Formula & Symmetry & Method & Result \\
\hline
La2Zn4AlSi3 & P-4m2 & DFT (r2SCAN) & permittivity at 633 nm (ε1) 2.5; permittivity at 633 nm (ε2) 25 \\
C$_{13}$H$_{13}$NO$_{3}$ & P2$_{1}$ & r2SCAN+rVV10 & hole mass (along a) 5.8 m_e; hole mass (along b) 9.4 m_e \\